Simulation summary

Compound, Symmetry, Case, Method, Remark, Result, observed
TiRuGe, P4/nmm, "(001) surface, 18.2 Å film", revPBE, -, γ_surf 0.8 J/m^2, -
ordered Cd0.5Mg0.5S0.5Se0.5, "R3m, rhombohedral", "neutral vacant sulfur site, 28-atom supercell, referenced to the pure elements", PET-OMAD-S (machine-learned potential), -, formation enthalpy 3.1 eV, -
BaSrTiSnO6, "Pmmm, orthorhombic", -, DFT-PBE, doubtful: the cell and its end members may not have kept one structure, energy relative to the composition-weighted average of Ba2TiSnO6 and Sr2TiSnO6 in their P4/mmm forms 3.010 meV atom⁻¹, -
PbSnI4, P2/m, "sheet, 2 layers", PBE+D3(BJ), -, CBM depth below vacuum 3.8 eV, -
ordered Ga0.5Al0.5P, "I-42d, tetragonal", "(110)-oriented surface, film thickness 3.9 Å", DFT-PBEsol, -, CBM depth below vacuum 3.9 eV, -
ordered CsYHgSe0.5S2.5, "Amm2, orthorhombic", -, DFT-PBEsol, -, V/N 28 Å³/atom, -
MnCu, "R-3m, rhombohedral", "(10-10)-oriented surface, film thickness 5.6 Å", rev-vdW-DF2, doubtful, E_vac − EF 4.8 eV, -
MnFePdNi, P4mm, -, DFT-PBEsol, -, total magnetic moment per atom 1.8 Bohr magnetons per atom, -
SrSnP, "P4/nmm, tetragonal", "neutral vacant phosphorus site, 24-atom supercell, referenced to the pure elements", DFT-PBEsol, -, formation enthalpy 1.1 eV, -
FeB-type titanium monosilicide, -, "(001)-oriented surface, film thickness 7.4 Å", DFT-PBEsol, -, average nearest-neighbour interatomic distance 2.442 Å; height difference between the highest and lowest nuclei in the film 6.567 Å; shortest interatomic distance 2.355 Å, -
IF3, Cmc21, -, rev-vdW-DF2, -, V/N 17 Å³/atom, -
WSSe, "Imm2, orthorhombic", -, PET-OMAD-S+D3(BJ) (machine-learned potential), -, V/N 18 Å³/atom, -
palladium (Pd), -, "(111)-oriented surface, film thickness 17.9 Å", PW91, doubtful: it includes the strain energy of another functional's geometry, γ_surf 1.3 J/m^2, "Pd (fcc, Fm-3m): mean surface energy = 2.1 J/m²"
rutile germanium dioxide, "P42/mnm, tetragonal", "(100)-oriented surface, film thickness 6.6 Å", PBE+D3, -, CBM depth below vacuum 6.1 eV, -
Sn4SO3, -, 2D sheet, DFT-HSE06, doubtful, ionization energy 5.7 eV, -
SrMg2N2, "P-3m1, trigonal", "sulfur-for-nitrogen substitution, 1-in-12 replacement", DFT-r2SCAN, doubtful, net μ_spin per cell 0.188 μ_B; largest atomic spin magnetic moment 0.016 μ_B, -
CoNi2Al3, P21/m, -, MEAM (force field), doubtful: it relaxed to a cell whose proportions differ from the given one's by over 8%, Voigt–Reuss–Hill shear modulus 70.38 GPa; polycrystalline Young's modulus (Hill) 183.3 GPa, -
Ge5Si7, P1, -, DFT-r2SCAN, -, computed width of the largest electronic gap close to EF 0.720 eV; computed ε(lowest unoccupied) − ε(highest occupied) 0.720 eV, -
zinc silicon nitride (ZnSiN2), "R3m, rhombohedral", "(11-20)-oriented surface, film thickness 4.5 Å", PBE+D3(BJ), -, CBM depth below vacuum 4.5 eV, -
zinc-blende copper(I) chloride, "F-43m, cubic", "(110)-oriented surface, film thickness 9.4 Å", PBE+U, doubtful: it includes the strain energy of another functional's geometry, γ_surf 0.1 J/m^2, -
lithium hexafluorohafnate (Li2HfF6), "P-31m, trigonal", "neutral hafnium-on-lithium antisite defect, 27-atom supercell, referenced to the pure elements", DFT-PBE, -, formation enthalpy 5.5 eV, -
ordered Hf0.5Zr0.5S0.5Se1.5, "P3m1, trigonal", "arsenic-for-selenium substitution (site 1 of 3), 1-in-12 replacement", r²SCAN+rVV10, doubtful, net μ_spin per cell 0.313 μ_B; largest atomic spin magnetic moment 0.063 μ_B, -
ScGaAl2O6, "R3, rhombohedral", "germanium-for-aluminum substitution (site 2 of 2), 1-in-8 replacement", DFT-PBEsol, -, net μ_spin per cell 0.940 μ_B; largest atomic spin magnetic moment 0.292 μ_B, -
bismuth antimonide (BiSb), "P2/m, monoclinic", "(001)-oriented surface, film thickness 6.4 Å", PBE+D3(BJ), "doubtful: the k-points may have missed a band edge, or a crossing of bands", CBM depth below vacuum 3.4 eV, -